First-principles data

Formula & Space group & Case & Method & Remark & Result \\
\hline
additional Cl adatom on Al/Co-terminated CoAl(110) already covered with 6.6 Cl per nm² & - & 0.91 nm² of surface per periodic cell & rev-vdW-DF2 & - & shortest Cl-Co distance (adsorbate Cl, surface Co) 2.34 Å; shortest Cl-Al distance (adsorbate Cl, surface Al) 2.50 Å \\
zinc-blende gallium monoarsenide & - & Si_Ga-Va_As associate, charge 0, Cs symmetry, atom: the defect's Si, with 3 As as neighbours & r2SCAN meta-GGA & - & on-site force constant along the stiffest axis (all other atoms fixed) 8.08 eV/Å²; middle eigenvalue of the on-site force-constant matrix with all other atoms held fixed 7.57 eV/Å²; smallest eigenvalue of the on-site force-constant matrix with all other atoms held fixed 6.23 eV/Å² \\
clean Ir(111) & - & band of the antisymmetric deformation of CH3 bonded to C (4 modes per cell) at the reacting site before the step ZnEt* → Zn* + Et* (earlier: ZnEt2 dissociates at its bond to Et), cell covering 1.0 square nanometres & r²SCAN+rVV10 & not checked against measurements; noisy force constants & IR intensity per cell with the field normal to the surface 2.0 km/mol \\
Mo3Al & Pm-3n & Cr3Si-type structure, in tension along [111], other stresses relaxed & r2SCAN meta-GGA & - & d_min(Mo–Al) at peak stress (neighbor pairs of the unstrained lattice) 2.71 Å; longest Mo-Al distance at maximum stress among pairs that are neighbours in the undeformed lattice 3.08 Å; minimum Mo–Mo distance at maximum stress among atoms that are neighbors in the unstrained crystal 2.59 Å; largest separation of initially neighboring molybdenum atoms at the highest stress reached 2.59 Å \\
a-InGaO (In:Ga = 1:5) & - & Ga atom (bonded to 5 O at 1.85 to 2.27 Å), defect-free quenched configuration #6 & r2SCAN meta-GGA & such values missed their lab check; a learned potential made the glass & NQCC C_Q for Ga-71 -13.7 MHz; quadrupole asymmetry parameter η 0.52 \\
SiC (carborundum) & F-43m & strained along the (111) plane normal, no lateral cell relaxation & r2SCAN meta-GGA & - & Cauchy stress at 16.5% tensile strain 47.2 GPa; Cauchy stress at 18% tensile strain 45.4 GPa \\
SiBr3CH3(ads) → SiBr3(ads) + CH3(ads) on TiSi(210) (Si termination, cell axes b < c < a) & - & - & rev-vdW-DF2 & this method missed its lab check; only an estimate, as no saddle converged & activation energy from the adsorbed reactant 0.68 eV; E_TS relative to the gas-phase reactant -0.09 eV \\
InGaAs2 & - & recoiling As atom, CuAu-ordered zinc blende structure, bonded to 2 Ga and 2 In, 144-atom cell at 0 K, kicked along [1 -0.47 -0.69], 56° from pointing at a bonded neighbour, on a line that passes 1.2 Å from the In atom 4.8 Å ahead, one trajectory after a recoil of 13.1 eV & PBEsol on r²SCAN geometries & not checked against measurements & max. PE over trajectory frames (perfect lattice taken as zero) 8.87 eV \\
amorphous Ga-Zn oxide (Ga:Zn = 2:1) & - & O atom (bonded to 3 Ga; 3.11 Å from the defect) at interstitial H (charge -1; as a hydroxyl; nearest metals Zn at 2.3 Å, Ga at 2.4 Å, Ga at 2.5 Å, Zn at 2.6 Å and Ga at 3.3 Å) & HSE06 on r²SCAN geometries & such values missed their lab check; a learned potential made the glass; it may ionize in a larger cell; metals trap two of the electrons & ¹⁷O quadrupole coupling C_Q (eQV_zz/h) 5.67 MHz \\
PtAl2 (platinum dialuminide) & Fm-3m & freestanding [100]-oriented nanowire, 0.47 nm in diameter,, 6 atoms/cell, cell formula Al4Pt2 & PBEsol on rescaled r²SCAN geometries & - & N(E_F) 0.447 states/(eV atom) \\
initially adsorbate-free Mo(110) slab with Cl added at an areal density of 1.2 nm⁻² & - & recoil ejection of MoCl from the surface, kick along the outward normal to the group MoCl as a whole with ligands that it shared with its neighbours, which has 10 Mo-Mo and 2 Cl-Mo bonds to the surface and whose Mo lies 1.92 Å below the highest atom, 0.84 nm² cell at 0 K & r²SCAN+rVV10 on r²SCAN geometries & the same calculation in r2SCAN missed its lab check on differences between elements' cohesive energies & unrelaxed removal energy of neutral MoCl (all atoms fixed) 8.77 eV \\
(101)-oriented alpha-cristobalite SiO2 with a silanol number of 4.9 OH/nm2 (all single silanols) & - & reaction In-O-H* + TiCl4 → In-O-TiCl3* + HCl (next cycle's ligand exchange; following O-H* + InMe3 → O-InMe2* + CH4 and then O-InMe2* + H2O → O-InMe(OH)* + CH4 and then O-InMe(OH)* + H2O → O-In(OH)2* + CH4; the grafted In is bonded to one O and one OH of the surface), calculated in a cell of 1.63 square nanometers & r²SCAN+rVV10 & this method missed its lab check on barriers; a lower path may exist; other bonds change too; the starting surface has a lower form & activation energy from the adsorbed state 1.08 eV; relative energy of the TS (separated reactants = 0) -0.49 eV; E(TS) − E(adsorbed products) 0.30 eV \\